DFT results

## 2H-WS$_{2}$:Cl (P63/mmc, 6.25% S-site substitution, [Cl] = 2.3×10²¹ cm⁻³), bulk layered crystal, periodic array of neutral dopants, at the undoped r2SCAN+rVV10 lattice, site symmetry 3m, no spin-orbit coupling
HSE06 on r²SCAN+rVV10 geometries results
remark: not checked against measurements; another form is close in energy, and other methods may prefer it
energy of the conduction valley at 0.25 of the way from K to H relative to the band edge in the undoped host: 0.125 eV

## the reaction Si3H8* → SiH3SiHSiH3* + H* on Ni/Si-terminated NiSi(111) precovered with 1.9 acac per nm², 1.54 nm² cell, acac: acetylacetonate
harmonic transition-state theory on RPBE//rev-vdW-DF2 results
remark: any barrier to entering the layer is left out
log10(reaction probability per collision from the gas) at 300 °C, site blocking by the layer ignored: -12.7

## amorphous 3:1:2 indium-gallium-zinc oxide, O atom (bonded to 1 In, 1 Ga and 2 Zn; 3.04 Å from the defect) at interstitial H (charge -1; as H on metal; nearest metals Zn at 1.7 Å, In at 1.8 Å, In at 2.8 Å, In at 2.8 Å and Ga at 3.4 Å)
r²SCAN results
remark: such values missed their lab check; a learned potential made the glass; usually not the lowest form at this charge
¹⁷O quadrupole coupling constant (C_Q): -2.08 MHz
quadrupolar asymmetry: 0.85

## amorphous TiO2, one triplet O2 molecule, at one cell's lowest site, centred 1.99 Å from the nearest atom of the undisturbed glass, closest contact O to O 2.39 Å
rev-vdW-DF2 on r²SCAN+rVV10 geometries results
remark: not checked against measurements; a learned potential made the glass; the search can miss sites where the gas takes an electron or reacts
gas insertion energy E$_{ins}$ (w.r.t. the free gas, negative for binding): 0.98 eV

## tetragonal silicon(IV) oxide (P4$_{1}$2$_{1}$2), α-cristobalite structure, in shear on (010) along [100], other stresses relaxed
r²SCAN results
remark: past the first instability in r2SCAN
shortest Si–O bond length at peak stress among bonds present in the unstrained crystal: 1.62 Å
longest Si-O distance at maximum stress among pairs that are neighbours in the undeformed lattice: 1.65 Å

## single V atom adsorbed on Al(100)
r²SCAN+rVV10 results
d(ad–Al), shortest, most stable site: 2.65 Å
h$_{ad}$ at the global-minimum site (zero at the clean surface's outermost atom): 1.64 Å
absolute Hirshfeld spin moment of the adatom at its most stable site: 3.25 μB

## O in-diffusion saddle point at the (111)-oriented Pd surface, the most weakly bound atom of an adsorbed layer of 5.0 O atoms/nm² (3 per cell), with the others left on the surface, between its most stable site on the surface and that up to 2.15 Å deep
rev-vdW-DF2 results
vertical position of O above the clean surface's outermost atoms: 0.19 Å
shortest O–Pd distance: 1.87 Å
d(O–O) to the nearest other atom of the adlayer: 3.80 Å
Bader charge on O: -0.76 e

## amorphous In-Ga-Zn oxide (In:Ga:Zn = 2:1:1), O atom (neighbours In at 2.00 Å (which has 4 O), In at 2.08 Å (6 O), In at 2.14 Å (4 O); 3.24 Å from the defect) at an O vacancy holding one H (charge -1; as H on metal; the missing O was bonded to 3 In and 1 Zn; nearest metals Zn at 1.7 Å, In at 1.9 Å, In at 2.0 Å, In at 2.4 Å and Ga at 3.7 Å)
HSE06 ΔSCF on r²SCAN geometries results
remark: not checked against measurements; a learned potential made the glass; it may ionize in a larger cell; metals trap two of the electrons, and in HSE06 such forms are almost never as stable as charge +1; without the cell's charged background, about 0.2 eV higher per unit of positive charge
O 1s core-level shift (CLS) from the mean O binding energy in the pristine film: -1.00 eV

## gallium mononitride, Fe–B complex (FeGa–BGa), charge 0, spin 5/2, about C1 symmetry, nucleus: Ga with 4 N at 1.94 to 1.95 Å, 3.22 Å from the atom with the most spin
r²SCAN on HSE06 geometries results
remark: the isotropic part lacks core polarization; in a test radical the isotropic part was over 25% off the all-electron value
A$_{iso}$(⁶⁹Ga): 8.06 MHz
b(⁶⁹Ga) (axial hf term, A∥ = a + 2b): 1.07 MHz

## decomposition of surface-bound CH$_{3}$OH to surface-bound CH$_{3}$O and H on Ru(0001) with 5.9 coadsorbed CH$_{3}$ per nm², 1.02 nm² cell
optB88-vdW//rev-vdW-DF2 results
remark: not checked against measurements
reaction energy relative to isolated adsorbed species, without coadsorbate interactions: -0.59 eV

## HfCp(NMe2)3 adsorbed on fluorinated bixbyite In2O3(111), with 3.4 bridging F per nm², coverage 0.56 per nm², intact
ωB97M-V//r²SCAN+rVV10 results
remark: not checked against measurements; a bond of the surface opens
E$_{ads}$ (negative for stable adsorption): -2.79 eV

## AbC/AbC-stacked PtSSe over PtSe$_{2}$ (Se, Pt and S planes from the bottom up), sites lettered from the bottom, anions in capitals, strained to a common lattice
rev-vdW-DF2 results
remark: not checked against measurements
electrostatic potential jump from the vacuum below to the vacuum above: -682.6 mV
frequency of the shearing vibration between rigid layers: 23.9 1/cm
interlayer breathing mode of rigid layers: 24.0 1/cm

## vacancy of B beside O on N's site in free-standing monolayer h-BN
r²SCAN+rVV10 results
equilibrium charge state at midgap: -1 e

## reaction Al(dmap)I2* → Al(dmap)I* + I* on Al/Cu-terminated η2-CuAl(001) (axes b < c < a), dmap: 1-dimethylamino-2-propoxide
harmonic transition-state theory on rev-vdW-DF2 results
remark: this method missed its lab check on barriers
base-10 logarithm of the forward reaction rate constant in s⁻¹ at 200 °C: 9.9
base-10 logarithm of the forward reaction rate constant in s⁻¹ at 300 °C: 10.4
base-10 logarithm of the forward reaction rate constant in s⁻¹ at 400 °C: 10.7
log10 of the reverse rate coefficient in s⁻¹ per surface site at 300 °C, for unit coverages of the reacting species: 7.5
log10 of the reaction probability per gas-surface collision at 300 °C: 0.0

## a C vacancy with added 4 H near the interface of SiO2 on the polar faces of 4H-SiC, 3.8 Å into the 4H-SiC from interface 1, the Si face, (0001), of 4H-SiC against SiO2
HSE results
remark: one site in one model; not checked against measurements
binding energy (positive if bound) relative to 4 separate atoms of interstitial H 7.0 Å into the 4H-SiC (Fermi level at the VBM of 4H-SiC): 1.26 eV
binding energy (positive if bound) relative to 4 separate atoms of interstitial H 7.0 Å into the 4H-SiC (Fermi level at mid-gap of 4H-SiC): 9.30 eV
binding energy (positive if bound) relative to 4 separate atoms of interstitial H 7.0 Å into the 4H-SiC (Fermi level at the CBM of 4H-SiC): 3.81 eV

## gas-phase dissociative ionization e⁻ + Cr(CO)4(CNMe) → Cr(CO)4⁺ + CNMe + 2 e⁻, CNMe: methyl isocyanide
r²SCAN-D4//ωB97X-D3(BJ) results
remark: a ground state's spin is unsure
thermodynamic energy threshold E$_{thr}$ at 0 K: 9.72 eV

## Zr-doped GaAs (F-43m, 3.4×10²⁰ cm⁻³, 1.56% of Ga sites substituted), periodic array of neutral dopants, at the undoped r2SCAN lattice, no spin-orbit coupling
TASK on r²SCAN geometries results
remark: not checked against measurements
undoped-host L-valley offset E$_{L}$ − E$_{c}$: 0.338 eV
L-valley energy relative to the conduction band edge (doped minus undoped): -0.011 eV

## monoclinic HfO$_{2}$ ($\bar{1}$11) surface, originally unterminated, in which S replaces O at 0.8 per square nanometre, recoil ejection of S from the surface, kick along the outward normal to the S atom, which has 3 S-Hf bonds to the surface and is outermost, 1.31 nm² cell at 0 K, one trajectory after a recoil of 8.819 eV
r²SCAN molecular dynamics results
kinetic energy of S along the surface normal at t = 91.91 fs: 0.86 eV

## HfSiO4 (I41/amd), Ge on Hf's site, net spin 1 μB at charge +1 and 0 μB at charge 0
HSE results
remark: from an extrapolated curve; such values missed their lab check
E$_{rel}$ (q = +1, from the q = 0 geometry): 0.90 eV
Huang-Rhys parameter for charge state +1, from the relaxed geometry of charge state 0: 23

## rutile tin(IV) oxide, Sn-site Tc (TcSn), in its lowest form at each charge
HSE results
remark: not checked against measurements
relaxation volume for q = +1, E$_{F}$ at the VBM: -5.0 Å3
defect relaxation volume in charge state +1 at E$_{F}$ = E$_{CBM}$: 3.8 Å3

## zeta-niobia, Fe at an interstitial site (Fe$_{i}$)
HSE results
remark: a lower state may be missing; less sure for a partly filled d or f shell; the host's gap is unsure; this method missed its lab check
transition level ε(3+/2+) measured from the VBM: 2.60 eV
transition level ε(3+/2+) measured down from the CBM: 1.48 eV
transition level ε(2+/+) measured from the VBM: 3.75 eV
transition level ε(2+/+) measured down from the CBM: 0.33 eV
transition level ε(+/0) measured from the VBM: 4.02 eV
transition level ε(+/0) measured down from the CBM: 0.06 eV

## diamond (carbon), N–Mg complex (NC–MgC), charge +1, spin 1, about C3v symmetry, nucleus: C with 4 C at 1.52 to 1.55 Å, 2.31 Å from the atom with the most spin, mean of 3 alike
HSE results
A(¹³C) principal value (smallest in magnitude): 10.0 MHz
¹³C hyperfine tensor eigenvalue with the second-largest absolute value: 10.1 MHz
principal ¹³C hyperfine coupling constant of largest magnitude: 17.6 MHz
core spin-polarisation contribution to the ¹³C Fermi contact term: -2.40 MHz

## Cu (Fm-3m), randomly placed Mg atoms on Cu sites, 5.8 per 100 lattice sites
GGA-PBEsol results
shortest Mg–Mg distance: 2.73 Å
minimum interatomic distance r$_{min}$ for Mg-Cu pairs: 2.49 Å
shortest Cu–Cu distance: 2.43 Å

## gallium monophosphide, Ga-site Zr (ZrGa), charge -1, spin 1, about Td symmetry, nucleus: P with 3 Ga at 2.33 to 2.34 Å and 1 Zr at 2.51 Å, 2.51 Å from the atom with the most spin, mean of 4 alike
PBEsol on HSE06 geometries results
remark: a mean over unlike nuclei or directions; the isotropic part lacks core polarization; in a test radical the isotropic part was over 25% off the all-electron value
³¹P isotropic hyperfine interaction a$_{iso}$: -33.0 MHz
dipolar ³¹P hyperfine coupling T (A∥ = A$_{iso}$ + 2T): -0.96 MHz